Calculated properties

At the LDA level, IrAgCu2 (space group P4/mmm) shows an elastic stiffness c13 of 204.5 GPa, an elastic stiffness c33 of 215.6 GPa, an elastic stiffness c44 of 125.3 GPa, a Poisson's ratio (Voigt–Reuss–Hill average) of 0.371, an aggregate compressional wave velocity VP of 4.648 km/s and a transverse elastic wave velocity in the polycrystal of 2.102 km/s.